Formula  Symmetry  System  Theory  Remark  Result
Ga1 In1 O4 Zn1  P2/m  complex formed by substitutional N on the O site and substitutional N on the O site, Ga and Zn ordered in rows, charge +2, spin 1, on the O site with 2 Ga and 2 Zn at a mean 1.99 Å and the O site with 3 In and 1 Zn at a mean 2.12 Å, about C1 symmetry, nucleus: In with 5 O at 2.08 to 2.31 Å and 1 N at 2.22 Å, 2.22 Å from the atom with the most spin  DD-PBE0 on HSE06 geometries  the ground state is unsure  quadrupole coupling eQVzz/h of ¹¹⁵In 154 MHz; net spin on the atom (in its Voronoi cell) 0.038 electrons
bixbyite In2O3  -  complex formed by substitutional C on the O site and substitutional F on the O site, charge 0, spin 1/2, about C1 symmetry, nucleus: In with 4 O at 2.11 to 2.23 Å and 1 C at 2.17 Å, 2.17 Å from the atom with the most spin  DFT-HSE06  this charge is never the stable one; the sign means little, as η is near 1  quadrupole coupling eQVzz/h of ¹¹⁵In -358 MHz; field-gradient asymmetry η 0.90
beta-Ga2O3  -  complex formed by substitutional In on the Ga site and a vacant O site, charge +1, spin 1/2, on the Ga site with 4 O at a mean 1.84 Å and the O site with 3 Ga at a mean 1.91 Å, about Cs symmetry, nucleus: In with 3 O at 2.05 to 2.07 Å, part of the defect and with the most spin  DD-PBE0 on HSE06 geometries  this charge is never the stable one  quadrupole coupling eQVzz/h of ¹¹⁵In 86.7 MHz; net spin on the atom (in its Voronoi cell) 0.441 electrons
Ga1 N1  -  complex formed by substitutional In on the Ga site and substitutional Li on the Ga site, charge -1, spin 1/2, about Cs symmetry, nucleus: In with 4 N at 2.08 to 2.13 Å, part of the defect, 5.05 Å from the atom with the most spin  DFT-HSE06  -  quadrupole coupling eQVzz/h of ¹¹⁵In -115 MHz; field-gradient asymmetry η 0.52; net spin on the atom (in its Voronoi cell) 0.002 electrons; net p spin on the atom (in its PAW sphere) 0.002 electrons; net d spin on the atom (in its PAW sphere) 0.001 electrons